First-principles data

Crystal  Space group  System  Functional  Ionization energy [eV]
MgCd4S3Te2  I-4m2  (100) slab, 6.5 Å film  r²SCAN  5.51
Y2BiSbO8  Cmmm  (010) slab, 3.6 Å film  mTASK  5.87